DFT results

According to LAK on r2SCAN geometries, an In atom (bonded to 5 O at 2.09 to 2.22 Å) in amorphous In-Zn oxide (In:Zn = 1:5) (defect-free, quenched sample 3) (remark: such values missed their lab check, which had only other elements; a learned potential made the glass) has a ¹¹⁵In NQCC (C_Q) of 146 MHz.

According to r2SCAN with semicore states, an In atom (bonded to 6 O at 2.09 to 2.30 Å) in amorphous In-Ga-Zn oxide (In:Ga:Zn = 2:3:1) (defect-free, quenched sample 5) (remark: such values missed their lab check, which had only other elements; a learned potential made the glass; the sign means little, as η is near 1) has a ¹¹⁵In NQCC (C_Q) of -122 MHz.

At the r²SCAN level, an In atom (bonded to 5 O; 3.84 Å from the defect) at interstitial H (charge -1; as a hydroxyl; nearest metals Ga at 2.6 Å, In at 2.7 Å, In at 2.7 Å, In at 2.8 Å and Ga at 3.0 Å) in amorphous In-Ga oxide (In:Ga = 2:1) (remark: such values missed their lab check, which had only other elements; a learned potential made the glass; it may ionize in a larger cell; metals trap two of the electrons, and in HSE06 such forms are almost never as stable as charge +1) shows a ¹¹⁵In NQCC (C_Q) of -326 MHz and a η (EFG) of 0.55.

At the LAK on r2SCAN geometries level, an In atom (bonded to 6 O at 2.03 to 2.48 Å) in amorphous In-Zn oxide (In:Zn = 5:1) (defect-free, quenched sample 5) (remark: such values missed their lab check, which had only other elements; a learned potential made the glass) shows a ¹¹⁵In NQCC (C_Q) of -330 MHz.

According to LAK on r2SCAN geometries, an In atom (bonded to 5 O; 2.83 Å from the defect) at interstitial H (charge -1; as a hydroxyl; nearest metals In at 2.6 Å, In at 2.7 Å, In at 2.8 Å, Zn at 3.2 Å and In at 3.2 Å) in amorphous indium gallium zinc oxide with an atomic ratio of In:Ga:Zn = 4:1:1 (remark: such values missed their lab check, which had only other elements; a learned potential made the glass; it may ionize in a larger cell; metals trap two of the electrons, and in HSE06 such forms are almost never as stable as charge +1) has a ¹¹⁵In NQCC (C_Q) of 99 MHz.

According to r²SCAN, an In atom (bonded to 6 O; 3.55 Å from the defect) at an O vacancy with one H 2.0 Å away (charge -1; as H on metal; the missing O was bonded to 1 In, 1 Ga and 1 Zn; the metals nearest to the vacant site are Zn at 1.6 Å, Ga at 1.7 Å, In at 2.3 Å, Zn at 3.4 Å and In at 3.4 Å) in amorphous In-Ga-Zn oxide (In:Ga:Zn = 5:1:6) (remark: such values missed their lab check, which had only other elements; a learned potential made the glass; it may ionize in a larger cell; metals trap two of the electrons, and in HSE06 such forms are almost never as stable as charge +1) has a ¹¹⁵In NQCC (C_Q) of -301 MHz and a η (EFG) of 0.77.

According to HSE06 on r2SCAN geometries, an In atom (bonded to 7 O; 3.53 Å from the defect) at an O vacancy (charge 0; the missing O was bonded to 2 Ga; nearest metals Ga at 1.6 Å, Ga at 1.7 Å, Ga at 2.6 Å, In at 3.3 Å and In at 3.5 Å) in a-InGaO (In:Ga = 1:2) (remark: such values missed their lab check, which had only other elements; a learned potential made the glass) has a ¹¹⁵In NQCC (C_Q) of -92 MHz.

At the HSE06 on r2SCAN geometries level, an In atom (bonded to 5 O; 3.49 Å from the defect) at an O vacancy (charge +2; the missing O was bonded to 4 In; nearest metals In at 2.2 Å, In at 2.4 Å, In at 2.5 Å, In at 2.8 Å and Zn at 3.3 Å) in amorphous indium gallium zinc oxide with an atomic ratio of In:Ga:Zn = 3:1:1 (remark: such values missed their lab check, which had only other elements; a learned potential made the glass; includes a lasting rearrangement of the glass) shows a ¹¹⁵In NQCC (C_Q) of -373 MHz.

At the HSE06 on r2SCAN geometries level, an In atom (bonded to 5 O; 3.71 Å from the defect) at an O vacancy (charge +2; the missing O was bonded to 1 In, 1 Ga and 1 Zn; nearest metals Ga at 2.2 Å, In at 2.5 Å, Zn at 2.6 Å, In at 3.1 Å and Ga at 3.5 Å) in amorphous In-Ga-Zn oxide (In:Ga:Zn = 3:2:1) (remark: such values missed their lab check, which had only other elements; a learned potential made the glass) shows a ¹¹⁵In NQCC (C_Q) of -247 MHz.

According to HSE06 on r2SCAN geometries, an In atom (with a share of the trapped electrons; neighbours O at 2.11, 2.13 and 2.18 Å; nearest metal Ga at 2.75 Å; 1.49 Å from the defect) at an O vacancy (charge 0; the missing O was bonded to 1 In and 2 Ga; nearest metals In at 1.5 Å, Ga at 1.8 Å, Ga at 2.5 Å, Ga at 3.0 Å and Ga at 3.6 Å) in a-InGaO (In:Ga = 1:1) (remark: such values missed their lab check, which had only other elements; a learned potential made the glass) has a ¹¹⁵In NQCC (C_Q) of 164 MHz and a η (EFG) of 0.75.

According to HSE06 on r2SCAN geometries, an In atom (neighbours O at 2.00, 2.06, 2.14, 2.19 and 2.33 Å; nearest metal Zn at 2.84 Å; 2.23 Å from the defect) at an O vacancy (charge +2; the missing O was bonded to 2 In and 1 Ga; nearest metals Ga at 2.0 Å, In at 2.2 Å, In at 2.5 Å, Ga at 3.3 Å and Zn at 3.6 Å) in amorphous indium gallium zinc oxide with an atomic ratio of In:Ga:Zn = 2:1:2 (remark: such values missed their lab check, which had only other elements; a learned potential made the glass; includes a lasting rearrangement of the glass) has a ¹¹⁵In NQCC (C_Q) of -377 MHz and a η (EFG) of 0.27.

At the LAK on r2SCAN geometries level, an In atom (bonded to 5 O; 2.83 Å from the defect) at an O vacancy holding one H (charge +1; as H on metal; the missing O was bonded to 3 In; nearest metals In at 2.2 Å, In at 2.5 Å, In at 2.6 Å, In at 2.8 Å and Ga at 3.0 Å) in amorphous In-Ga oxide (In:Ga = 3:1) (remark: such values missed their lab check, which had only other elements; a learned potential made the glass) shows a ¹¹⁵In NQCC (C_Q) of 199 MHz.

At the LAK on r2SCAN geometries level, an In atom (bonded to 6 O at 2.12 to 2.22 Å) in a-InZnO (In:Zn = 2:1) (defect-free, quenched sample 4) (remark: such values missed their lab check, which had only other elements; a learned potential made the glass) shows a ¹¹⁵In NQCC (C_Q) of 144 MHz.

At the r2SCAN with semicore states level, an In atom (bonded to 5 O at 2.06 to 2.29 Å) in amorphous indium gallium zinc oxide with an atomic ratio of In:Ga:Zn = 1:3:2 (defect-free, quenched sample 6) (remark: such values missed their lab check, which had only other elements; a learned potential made the glass; the sign means little, as η is near 1) shows a ¹¹⁵In NQCC (C_Q) of 217 MHz.

At the r²SCAN level, an In atom (bonded to 6 O; to 5 O without the defect; 3.09 Å from the defect) at an O vacancy (charge +2; the missing O was bonded to 1 Ga and 3 Zn; nearest metals Ga at 1.8 Å, Zn at 2.0 Å, Zn at 2.3 Å, Zn at 2.5 Å and Ga at 2.9 Å) in amorphous In-Ga-Zn oxide (In:Ga:Zn = 1:1:4) (remark: such values missed their lab check, which had only other elements; a learned potential made the glass) shows a ¹¹⁵In NQCC (C_Q) of 281 MHz and a η (EFG) of 0.51.

At the LAK on r2SCAN geometries level, an In atom (with a share of the trapped electrons; neighbours O at 2.13, 2.29, 2.34, 2.56 and 2.57 Å; nearest metal Zn at 2.61 Å; 2.85 Å from the defect) at interstitial H (charge -1; as a hydroxyl; nearest metals Zn at 2.5 Å, Zn at 2.6 Å, Zn at 2.6 Å, Ga at 2.7 Å and In at 2.7 Å) in amorphous In-Ga-Zn oxide (In:Ga:Zn = 2:1:3) (remark: such values missed their lab check, which had only other elements; a learned potential made the glass; it may ionize in a larger cell; metals trap two of the electrons, and in HSE06 such forms are almost never as stable as charge +1) shows a ¹¹⁵In NQCC (C_Q) of -328 MHz and a η (EFG) of 0.39.

According to LAK on r2SCAN geometries, an In atom (bonded to 5 O; 2.72 Å from the defect) at interstitial H (charge -1; as a hydroxyl; nearest metals In at 2.6 Å, In at 2.7 Å, In at 2.7 Å, In at 2.8 Å and In at 2.9 Å) in amorphous form of In2O3 (remark: such values missed their lab check, which had only other elements; a learned potential made the glass; it may ionize in a larger cell; metals trap two of the electrons, and in HSE06 such forms are almost never as stable as charge +1; includes a lasting rearrangement of the glass) has a ¹¹⁵In NQCC (C_Q) of -192 MHz.

According to HSE06 on r2SCAN geometries, an In atom (with a share of the trapped electrons; neighbours O at 2.14, 2.14, 2.17 and 2.20 Å; nearest metal Ga at 2.76 Å; 1.41 Å from the defect) at an O vacancy (charge 0; the missing O was bonded to 2 In, 1 Ga and 1 Zn; nearest metals In at 1.4 Å, Ga at 1.7 Å, In at 2.5 Å, Zn at 2.6 Å and In at 3.5 Å) in amorphous indium gallium zinc oxide with an atomic ratio of In:Ga:Zn = 10:1:1 (remark: such values missed their lab check, which had only other elements; a learned potential made the glass; the sign means little, as η is near 1) has a ¹¹⁵In NQCC (C_Q) of -66 MHz and a η (EFG) of 0.78.

According to r²SCAN, an In atom (bonded to 5 O; 3.80 Å from the defect) at interstitial H (charge -1; as H on metal; nearest metals Zn at 1.6 Å, Zn at 2.4 Å, Zn at 2.4 Å, Zn at 2.7 Å and Zn at 3.2 Å) in a-InZnO (In:Zn = 1:3) (remark: such values missed their lab check, which had only other elements; a learned potential made the glass; usually not the lowest form at this charge; includes a lasting rearrangement of the glass; the sign means little, as η is near 1) has a ¹¹⁵In NQCC (C_Q) of 335 MHz and a η (EFG) of 0.97.

At the HSE06 on r2SCAN geometries level, an In atom (bonded to 6 O; 3.32 Å from the defect) at an O vacancy holding one H (charge +1; as H on metal; the missing O was bonded to 2 In and 2 Zn; nearest metals Zn at 1.8 Å, In at 2.2 Å, In at 2.2 Å, Zn at 2.9 Å and Zn at 3.5 Å) in amorphous indium gallium zinc oxide with an atomic ratio of In:Ga:Zn = 5:1:3 (remark: such values missed their lab check, which had only other elements; a learned potential made the glass) shows a ¹¹⁵In NQCC (C_Q) of -260 MHz.

According to r²SCAN, an In atom (bonded to 5 O; 3.49 Å from the defect) at an O vacancy holding one H (charge -1; as H on metal; the missing O was bonded to 2 In and 2 Zn; nearest metals Zn at 1.9 Å, In at 2.1 Å, Zn at 2.4 Å, In at 2.5 Å and Zn at 2.9 Å) in a-InZnO (In:Zn = 1:2) (remark: such values missed their lab check, which had only other elements; a learned potential made the glass; it may ionize in a larger cell; metals trap two of the electrons, and in HSE06 such forms are almost never as stable as charge +1; includes a lasting rearrangement of the glass) has a ¹¹⁵In NQCC (C_Q) of -234 MHz and a η (EFG) of 0.76.

At the LAK on r2SCAN geometries level, an In atom (bonded to 6 O; 2.71 Å from the defect) at interstitial H (charge -1; as a hydroxyl; nearest metals Ga at 2.5 Å, Zn at 2.7 Å, In at 2.7 Å, Ga at 3.0 Å and In at 3.0 Å) in amorphous indium gallium zinc oxide with an atomic ratio of In:Ga:Zn = 1:4:1 (remark: such values missed their lab check, which had only other elements; a learned potential made the glass; it may ionize in a larger cell; metals trap two of the electrons, and in HSE06 such forms are almost never as stable as charge +1; includes a lasting rearrangement of the glass) shows a ¹¹⁵In NQCC (C_Q) of 130 MHz.

According to r²SCAN, an In atom (bonded to 6 O; 3.60 Å from the defect) at an O vacancy (charge +2; the missing O was bonded to 1 In and 2 Ga; nearest metals Ga at 2.1 Å, In at 2.3 Å, Ga at 3.1 Å, Ga at 3.5 Å and In at 3.6 Å) in a-InGaO (In:Ga = 1:5) (remark: such values missed their lab check, which had only other elements; a learned potential made the glass) has a ¹¹⁵In NQCC (C_Q) of 244 MHz and a η (EFG) of 0.39.

According to r²SCAN, an In atom (bonded to 5 O; 3.76 Å from the defect) at an O vacancy (charge 0; the missing O was bonded to 1 In and 3 Zn; nearest metals In at 1.5 Å, Zn at 1.9 Å, Zn at 2.2 Å, Zn at 2.9 Å and Zn at 3.3 Å) in a-InZnO (In:Zn = 1:1) (remark: such values missed their lab check, which had only other elements; a learned potential made the glass) has a ¹¹⁵In NQCC (C_Q) of 173 MHz and a η (EFG) of 0.83.